PET-OMat-S (machine-learned potential) predicts that the (010) surface of Cu2SnS3 in Fdd2 (11.4 Å film) has a surface energy γ of 0.4 J/m2.
GGA-PBEsol predicts that the (0001) indium(III) telluride surface in R-3c, #167 (10.0 Å slab) has a surface energy γ of 0.0 J/m2.
r²SCAN predicts that the (11-20) LaFeSi2 surface in R-3m, #166 (3.9 Å slab) (remark: doubtful: it includes the strain energy of another functional's geometry) has a surface energy γ of 1.3 J/m2.
PET-OMAD-S (machine-learned potential) predicts that the (0001) AgCu8 surface in R-3, #148 (12.5 Å slab) has a surface energy γ of 1.7 J/m2.
HSE predicts that the (110) surface of TaW2Mo4 in I4mm (11.1 Å film) (remark: doubtful: it includes the strain energy of another functional's geometry) has a surface energy γ of 3.4 J/m2.
TM predicts that the (001) Ag3In surface in Pmmn, #59 (15.3 Å slab) (remark: doubtful: it includes the strain energy of another functional's geometry) has a surface energy γ of 1.0 J/m2.
optPBE-vdW predicts that the (100) NbVO5 surface in P4/nmm, #129 (6.8 Å slab) (remark: doubtful: it includes the strain energy of another functional's geometry) has a surface energy γ of 0.6 J/m2.
PET-OMat-S (machine-learned potential) predicts that the (001) B1 strontium sulfide surface (12.0 Å slab) has a surface energy γ of 0.4 J/m2.
r²SCAN+rVV10 predicts that the (110) α-PbO2-type titanium dioxide surface (10.5 Å slab) has a surface energy γ of 1.4 J/m2. Experiment gives TiO2 (rutile, P42/mnm) a mean surface energy of 2.2 J/m² (calorimetry).
GGA-PBEsol gives the (001) rhodium dioxide surface in Pa-3, #205 (14.4 Å slab) a surface energy γ of 1.8 J/m2.
GGA-PBEsol gives the (10-10) ScPdGa surface in P-62m, #189 (12.6 Å slab) a surface energy γ of 1.8 J/m2.
r²SCAN predicts that the (100) surface of Ti5AlPb2 in I4/mcm (10.6 Å film) has a surface energy γ of 1.5 J/m2.
HISS gives the (110) surface of BaZn2 in Imma (4.2 Å film) (remark: doubtful: it includes the strain energy of another functional's geometry) a surface energy γ of 0.5 J/m2.
GGA-PBEsol gives the (100) Ti2TaNbN4 surface in I4/mmm, #139 (4.3 Å slab) a surface energy γ of 1.4 J/m2.
EAM (force field) predicts that the (010) AlCu surface in P2_1/m, #11 (11.9 Å slab) has a surface energy γ of 1.3 J/m2.
PET-OMat-S (machine-learned potential) predicts that the (111) L12 Fe3Ni surface (4.0 Å slab) has a surface energy γ of 2.2 J/m2.
HSE predicts that the (100) surface of MgHg4STe4 in I-4m2 (6.8 Å film) has a surface energy γ of 0.2 J/m2.
HISS gives the (001) Mg3MoN4 surface in C2/m, #12 (12.1 Å slab) (remark: doubtful: it includes the strain energy of another functional's geometry) a surface energy γ of 1.1 J/m2.
LDA gives the (100) Ni2HfGe2 surface in P4/nmm, #129 (3.8 Å slab) (remark: doubtful: it includes the strain energy of another functional's geometry) a surface energy γ of 1.6 J/m2.
MEAM (force field) predicts that the (010) Cr2Fe surface in Fmmm, #69 (9.7 Å slab) has a surface energy γ of 2.2 J/m2.
GGA-PBEsol predicts that the (10-10) ZrAu2Al surface in P6_3/mmc, #194 (7.6 Å slab) has a surface energy γ of 1.9 J/m2.
HISS+SOC predicts that the (010) barium metatantalate surface in C2/m, #12 (7.8 Å slab) (remark: doubtful: it includes the strain energy of another functional's geometry) has a surface energy γ of 0.8 J/m2.
GGA-PBEsol gives the (100) surface of KAgSe in P4/nmm (8.9 Å film) a surface energy γ of 0.4 J/m2.
HISS predicts that the (110) CaY2Ru surface in P4/mmm, #123 (9.6 Å slab) (remark: doubtful: it includes the strain energy of another functional's geometry) has a surface energy γ of 1.1 J/m2.
r²SCAN gives the (010) surface of GaAl2PSb2 in Cm (8.4 Å film) a surface energy γ of 0.7 J/m2.
HSE gives the (11-20) LiMgH3 surface in R-3, #148 (7.4 Å slab) a surface energy γ of 0.6 J/m2.
r²SCAN+SOC predicts that the (110) Ag3TeSe4 surface in Pmn2_1, #31 (11.0 Å slab) (remark: doubtful: it includes the strain energy of another functional's geometry) has a surface energy γ of 0.1 J/m2.
GGA-PBEsol gives the (001) B19 VPt surface in Pmma, #51 (9.5 Å slab) a surface energy γ of 2.3 J/m2.
LDA predicts that the (10-11) Rh2AgSn4 surface in R-3m, #166 (10.9 Å slab) (remark: doubtful: it includes the strain energy of another functional's geometry) has a surface energy γ of 1.0 J/m2.
LDA predicts that the (010) FrAgS surface in Cmcm, #63 (13.7 Å slab) (remark: doubtful: it includes the strain energy of another functional's geometry) has a surface energy γ of 0.4 J/m2.
LDA predicts that the (110) Cu8Ge surface in I4/mmm, #139 (10.7 Å slab) (remark: doubtful: it includes the strain energy of another functional's geometry) has a surface energy γ of 2.0 J/m2.
PET-OMat-S (machine-learned potential) predicts that the (110) TiMo2Al surface in F-43m, #216 (11.0 Å slab) has a surface energy γ of 2.0 J/m2.